Calculated properties

Formula  Space group  Case  Method  Remark  Result
the reaction SiF3CH3* → SiF2CH3* + F* on Si-terminated MnP-type RhSi(011) (axes b < a < c)  -  -  RPBE//rev-vdW-DF2  not checked against measurements  reaction energy (each species adsorbed separately) -0.35 eV
TaSi2  P6_222  germanium dopant on a silicon site  r²SCAN + defect scattering theory  not checked against measurements  residual resistivity in the dilute limit (averaged over directions) 0.949 μΩ cm per at.%; residual resistivity in the dilute limit (along a) 1.17 μΩ cm per at.%; residual resistivity in the dilute limit (along c) 0.500 μΩ cm per at.%
bare (0001)-oriented cobalt surface  -  S atom (in F4S; bonded to 4 F) of reacted SF6 (split into F4S (on Co) and 2 × F (on Co)), adsorption density 1.19 nm⁻²  r²SCAN on r²SCAN+rVV10 geometries  other products may be lower  Bader charge of S (ground state) 2.60 e; Bader charge of S (with the core hole, counting its charge) 1.90 e; local spin moment of S (ground state) -0.01 μB; local spin moment of S (with the core hole) -0.53 μB; adsorbate's gain of Bader electrons with the core hole (which overstates the charge transfer) 1.02
gaseous Ni(dmap)2  -  dmap: 1-dimethylamino-2-propoxide  r²SCAN-D4//ωB97X-D3(BJ)  -  energy of the triplet relative to the singlet 21.1 kJ/mol